## tetragonal NdScSb in I4/mmm
DFT-r2SCAN results
formation energy: -1.08 eV/atom

## triclinic CuAgN₂C₂O₂ in P1̄, P1̄-type order, 100% pairs of dissimilar atoms
MACE-MPA-0 (machine-learned potential) results
remark: doubtful: it includes the strain energy of another functional's geometry
formation energy: 0.23 eV/atom

## rhombohedral Mn₂Fe₃Pt₃ in R3m
MACE-MPA-0 (machine-learned potential) results
formation energy: -0.03 eV/atom

## Ga2Bi2Se5 in P-3m1
rev-vdW-DF2 results
formation energy: -0.37 eV/atom